Computed values

Formula  Symmetry  Method  Remark  Energy of mixing from CuSnBi and CuCdBi in the F-43m structure [meV/atom]
Cu4CdSn3Bi4  P-43m  MS-PBEl  doubtful  9.389
intermetallic Cu2CdSnBi2  P-4m2  LDA  doubtful: it includes the strain energy of another functional's geometry  12.37